According to r²SCAN on r²SCAN+rVV10 geometries, a C atom (in C5H5; bonded to H and 2 C, and to Si of the surface; one of 2 alike) of the adsorbed product of the step MgCp2 → Mg(C5H5)* + C5H5* on clean Si(100)-p(2×2) with buckled dimers (coverage 0.85 per nm²) (remark: the product may have lower forms; less sure, as electrons probably drifted into a level that the hole pulls down) has a final-state Bader charge of C, including the core-hole charge of -1.36 e and an adsorbate Bader electron gain in the core-hole state (overstates charge transfer) of 0.43.

According to hybrid DFT (HSE06), N_O with added H near the a-Al2O3/a-In3GaZn2O8 interface (2.4 Å into the amorphous In3GaZn2O8 from interface 1) (remark: one site in one model; the passivant doesn't stay bonded at the defect; its depth differs with its charge; this method missed its lab check) has an isotropic 14N hyperfine parameter at the most spin-polarized atom in charge state +5 of 45.2 MHz.

At the HSE06 on r²SCAN+rVV10 geometries level, layered hexagonal Al0.67Sc0.33N doped with 16.7 cat% Y, held flat (clamped to the wurtzite phase's (0001) plane at 0% biaxial strain, one quasi-random Al24Sc16Y8N48 cell) (remark: this method missed its lab check) shows a calculated band gap (counting any defect levels) of 2.04 eV.

According to r²SCAN+rVV10, La-substituted polar orthorhombic ZrO2 with La on 6.25% of cation sites and 1.56% of the O sites vacant to compensate it ((111) film at +1% biaxial strain, one quasi-random Zr30La2O63 cell, uniform polarization reversal with oxygen crossing the cation planes, through Pbcm) has a mean distance moved by the anions relative to the cations of 0.734 Å and an effective charge per anion over the polarisation reversal path of -2.02 e.

At the DFT (r2SCAN) level, diffusion of the pair of substitutional Mg and a vacancy on Ru sites in bulk CsCl-type RuAl (remark: not checked against measurements) shows a migration energy barrier of 2.34 eV.

According to optB88-vdW//rev-vdW-DF2, WO2Cl2* → WO2Cl* + Cl* on Si-terminated tetragonal WSi2(112) with 14.5 preadsorbed Si atoms/nm² (1.24 nm² cell) (remark: the same calculation in rev-vdW-DF2 missed its lab check on clean surfaces' barriers; the surface itself rearranges; the search may have missed a lower arrangement of the layer) has an activation barrier relative to the adsorbed reactant of 0.64 eV.

According to r²SCAN+rVV10, the reaction Si-CH3 + H2S → Si-SH + CH4 of one molecule with one Si-CH3 bond in organosilicate glass (SiCOH) with one methyl group to each Si (modelled as Si22C22O33H66) (at one 1.84 Å bond picked for a low transition state, with the attacked Si bonded to 3 O and 1 C, and the leaving C to 3 H and 1 Si at angles of 111°, 111° and 112° to the bond, at the transition state) (remark: the glass is a bond-switching model) has an imaginary-mode wavenumber with the rest of the host held rigid of 414 1/cm, a distance of the departing carbon atom from the attacked silicon atom of 2.16 Å, a Si–S distance (attacked atom to the molecule's S) of 2.66 Å, an internuclear distance r from the transferred H to the S of the attacking molecule of 1.91 Å and a separation between the departing carbon and the hydrogen being transferred of 1.24 Å.

At the r²SCAN+rVV10 level, the band of the O-H stretch of OH bonded to Si (one mode per cell) at the reacting site after the step Zr-O-H* + HfCl4 → Zr-O-HfCl3* + HCl (earlier: ZrCl4 binds at O-H and loses Cl as HCl, then H2O replaces the grafted group's Cl with OH, releasing HCl (three times)) on α-cristobalite SiO2(101) with 4.9 single silanols per nm² (1.6 nm² cell) (remark: such values missed their lab check in r2SCAN+rVV10; the product may have lower forms) shows a ν̃_harm of 3809 1/cm, a Morse-corrected vibrational frequency of 3621 1/cm and a harmonic vibrational frequency upon H-to-D isotopic substitution of 2774 1/cm.